First-principles data

With DD-RSH-CAM, we obtain for Al2O7Si2 in C2/m a calculated bandgap energy of 9.52 eV.
Calculations on Al8Ir2Ni7Si2 in R-3m with r²SCAN yield a calculated bandgap energy of 0.00 eV.
Calculations on Li2MoTe2 in R-3c with HSE06 yield a calculated bandgap energy of 1.98 eV.
Calculations on NiPb3 in Pnma with r²SCAN yield a calculated bandgap energy of 0.00 eV.
Calculations on GeHg2P4Si in I-4 with HSE06 yield a calculated bandgap energy of 1.43 eV.
With HSEsol, we obtain for Na2HSiTe3O12F in Cm a calculated bandgap energy of 3.01 eV.
Calculations on Ca2Pd3O5 in P42/nmc with HSE06 yield a calculated bandgap energy of 1.97 eV.
Calculations on MgB12C2 in Imma with DD-r²SCANH yield a calculated bandgap energy of 3.14 eV.
With HSE06, we obtain for ScGa3O6 in P21/m a calculated bandgap energy of 4.67 eV.
With HSE06, we obtain for O3PoSr in P2_12_12_1 a calculated bandgap energy of 3.40 eV.
Calculations on CaO4ScTb in Pnma with HSE06 (remark: 4f levels left out) yield a calculated bandgap energy of 5.02 eV.
Calculations on EuB2O4 in Pccn with HSE06 yield a calculated bandgap energy of 3.20 eV.